Simulation summary

r2SCAN+rVV10 run on slab model of the monoclinic Hf0.5Zr0.5O2 (011) surface (P21/c, free-standing, 8 cation layers), Hf and Zr in alternate planes, with 3 HF taken up on each face per 38 Å² cell (remark: not checked against measurements; sensitive to the arrangement of H) finished: absolute vacuum-level difference between the two surfaces = 0.06 eV, ionisation potential shift relative to the clean slab (measured from the bulk valence band maximum, averaged over the two faces) = 1.53 eV